Computed values

When Ti$_{2}$VHfN$_{4}$ (Pmm2) is calculated with HSE06, the density of states within about 0.2 eV of the Fermi energy is 0.396 states/eV per atom.
We ran HISS on W$_{3}$TiB$_{4}$ (Pmm2) and found that its density of states within about 0.2 eV of the Fermi energy is 0.249 states/eV per atom.
When Ag$_{2}$PdY$_{3}$ (P4/mmm) (at 1.5 GPa) is calculated with rev-vdW-DF2, the density of states within about 0.2 eV of the Fermi energy is 0.726 states/eV per atom.
When Y2AgAuTe (P-6m2) is calculated with HSE06, the density of states within about 0.2 eV of the Fermi energy is 0.769 states/eV per atom, the single-crystal elastic constant C11 is 77.74 GPa, the single-crystal elastic constant C12 is 67.54 GPa, the single-crystal elastic constant C13 is 54.01 GPa, the single-crystal elastic constant C33 is 68.97 GPa and the single-crystal elastic constant C44 is -22.90 GPa.